bulk rock salt (Fm-3m) GaN was studied in r2SCAN+rVV10 (remark: not checked against measurements), where its volume per cation equals 18.76 Å³ and its energy relative to the bulk wurtzite (P63mc) phase equals 867.8 meV per cation.